Computed values

r2SCAN gives intermetallic Nb5In (P4/mmm, no. 123) (under biaxial strain of +2.4% in the (001) plane) a strain normal to the (001) plane of -2.198 %.
r2SCAN predicts that NaLiCuPS4 (I-4, no. 82) (under biaxial strain of +1.6% in the (001) plane) has a strain normal to the (001) plane of -2.928 %.
r2SCAN predicts that CaCo2Si2 (I4/mmm) (+2.4% biaxial strain in the (001) plane) has a strain normal to the (001) plane of -1.738 %.
r2SCAN predicts that barium disulfide (I4/mcm, no. 140) (under biaxial strain of +0.5% in the (001) plane) has a strain normal to the (001) plane of -0.337 %.
r2SCAN predicts that MgBi2O6 (P42/mnm) (+0.5% biaxial strain in the (001) plane) has a strain normal to the (001) plane of -0.337 %.
r2SCAN gives Li2MgGeTe4 (I-4, no. 82) (under biaxial strain of -1% in the (001) plane) a strain normal to the (001) plane of 1.269 %.
r2SCAN predicts that CuAl2-type Ta2Ni (I4/mcm) (+1.5% biaxial strain in the (001) plane) has a strain normal to the (001) plane of -1.008 %.
PBEsol predicts that B2NP (P-4m2, no. 115) (under biaxial strain of +0.8% in the (001) plane) has a strain normal to the (001) plane of -0.377 %.
r2SCAN gives CdZn3Te4 (P-4m2) (+1.6% biaxial strain in the (001) plane) a strain normal to the (001) plane of -1.842 %.
r2SCAN predicts that intermetallic NbRh2Hg (I4/mmm, no. 139) (under biaxial strain of +1% in the (001) plane) has a strain normal to the (001) plane of -1.210 %.
HSE06 gives the strontium platinum hydride Sr2PtH4 (I4/mmm, no. 139) (under biaxial strain of -2% in the (001) plane) a strain normal to the (001) plane of 1.095 %.
r2SCAN predicts that PbGeTe4 (I422, no. 97) (under biaxial strain of -0.5% in the (001) plane) has a strain normal to the (001) plane of 0.462 %.